First-principles data

Task: estimate the r2SCAN+rVV10 result for single Cu atom on freestanding pristine monolayer HfSe2 in the 1T phase (saddle-point geometry for through-sheet diffusion) (remark: the spin state depends on the k-mesh).
Answer: Hirshfeld moment of Cu 0.01 μB and net spin moment 1 μB